| compound | symmetry | method | remark | result | lab value |
|---|---|---|---|---|---|
| La8IrPd2 | C2/m | r²SCAN | - | enthalpy of formation -0.48 eV atom⁻¹ | - |
| Ti5Ru6In | Immm | r²SCAN | - | color coordinate L* 81; CIELAB red-green coordinate a* -1; yellowness (b*) -1; CIELAB chroma C* 1 | - |
| K3Y2RhO6 | C2/m | r2SCAN shifted to the HSE06 gap | - | photon energy at which the direct absorption coefficient reaches 1 μm⁻¹ 3.85 eV; calculated absorption onset relative to the band gap 0.09 eV; photon energy at which the direct absorption coefficient reaches 10 μm⁻¹ 3.93 eV; linear absorption coefficient (direct transitions, 589 nm) 0.00 per μm; η_max of an ideal 0.5 μm thick solar cell (direct transitions only) 0.2 % | - |
| ordered Ba0.8Sr0.2Cl2 | I4/m | r2SCAN+rVV10 | - | electron effective mass 1.20 m_0 | - |
| Mo2Mn4Al3C3 | C2/c | r²SCAN | - | principal EFG component Vzz at the Mo site 5.40 ×10²¹ V/m²; EFG asymmetry parameter η at the Mo site 0.13; unsigned quadrupole coupling constant (QCC) of Mo 2.87 MHz; position of the highest-frequency peak in the molybdenum NQR spectrum 0.859 MHz | - |
| CaY2Te3 | Immm | r2SCAN+rVV10 | - | calcium 3d density of states at the Fermi energy per eV per calcium atom 0.26; yttrium 4d density of states at the Fermi energy per eV per yttrium atom 0.96; tellurium 5s density of states at the Fermi energy per eV per tellurium atom 0.005; tellurium 5p density of states at the Fermi energy per eV per tellurium atom 0.069 | - |
| fcc Ir | - | r²SCAN | metallic, and in good metals electrons carry most of the heat | electronic thermal conductivity from the Wiedemann–Franz law at room temperature 160 W/(m K); K/μ 1.59; longitudinal wave velocity 5.57 km/s; shear sound velocity 3.26 km/s; mean acoustic wave velocity 3.62 km/s; ΘD 445 K; lower limit of lattice thermal conductivity 1.1 W/(m K) | longitudinal speed of sound = 5380 m/s (fcc, 293 K), transverse speed of sound = 3.14 km/s (cubic, 0 K), Debye temperature = 425 K (fcc, 0 K) |
| ScMg2Au4Al | R-3m | r²SCAN | - | mean Bader charge on scandium atoms 1.66 e; mean Bader charge on magnesium atoms 1.62 e; mean Bader charge on gold atoms -1.63 e; mean Bader charge on aluminum atoms 1.60 e | - |
| YBi3S6 | P21/m | r2SCAN+rVV10 shifted to the HSE06 gap | - | RI (long-wavelength limit) 3.11; high-frequency dielectric constant 9.68; optical constant n at 589 nm 3.60; Δn (long-wavelength limit) 0.041; refractive-index anisotropy at 589 nm 0.098; photon energy at which the direct absorption coefficient reaches 1 μm⁻¹ 2.14 eV | - |
| SrNi2GeAs | I4mm | r²SCAN | - | average Bader volume per Sr atom 17.7 Å³; average Bader volume per Ni atom 14.2 Å³; average Bader volume per Ge atom 20.2 Å³; average Bader volume per As atom 22.2 Å³ | - |
| Ti3Nb2B6 | Cmmm | r²SCAN | - | titanium 3d occupation number per atom 2.8; titanium 3d band centre (filled states only, Fermi level at zero) -2.13 eV; niobium 4d occupation number per atom 4.1; niobium 4d band centre (filled states only, Fermi level at zero) -2.67 eV; boron 2p occupation number per atom 2.6; boron 2p band centre (filled states only, Fermi level at zero) -4.09 eV | - |
| Cs3Cd2InBr8 | P-3m1 | HSE | - | calculated minimum direct energy gap 3.23 eV; calculated SOC-corrected band gap 2.72 eV | - |
| Eu3Pt7B2 | R-3m | r²SCAN | - | relative change in magnetic moment per unit volumetric strain, (dM/M)/(dV/V) 0.06; bulk modulus B 153 GPa | - |
| Y7Ir3 | P63mc | r²SCAN | - | ε2 at 3 eV excluding the intraband (Drude) term 13; ε2 at 5 eV excluding the intraband (Drude) term 6.5 | - |
| BaSnOTe | Pnma | r2SCAN+rVV10 | - | mean Bader charge on barium atoms 1.49 e; mean Bader charge on tin atoms 0.88 e; mean Bader charge on oxygen atoms -1.36 e; mean Bader charge on tellurium atoms -1.01 e | - |
| Ba2Sr2Ca3 | R-3m | r²SCAN | metallic, and in good metals electrons carry most of the heat | K/μ 1.81; longitudinal wave velocity 2.86 km/s; shear sound velocity 1.61 km/s; mean acoustic wave velocity 1.80 km/s; ΘD 143 K; lower limit of lattice thermal conductivity 0.24 W/(m K) | - |